Simulation summary

indium aluminum gallium selenide (In₂AlGaSe₄) in C2 by AM05 (remark: doubtful: it relaxed to a cell whose proportions differ from the given one's by over 8%) → V/N 32.0 Å³/atom